DFT results

## reduced-density amorphous InGaZnO$_{4}$ (ρ = 5.53 g cm⁻³), Zn atom (bonded to 4 O; 3.28 Å from the defect) at an O vacancy (charge 0; the missing O was bonded to 1 Ga and 2 Zn; nearest metals Zn at 1.7 Å, Ga at 1.9 Å, Zn at 2.5 Å, Zn at 3.3 Å and Ga at 3.8 Å)
r2SCAN results
remark: not checked against measurements; a learned potential made the glass; it may ionize in a larger cell; with the core hole its sign may differ
Zn 1s XPS binding energy shift (initial-state approximation) referenced to the mean of all Zn sites in the defect-free film: -0.49 eV
defect-induced initial-state shift in the Zn 1s binding energy of the same atom: -0.09 eV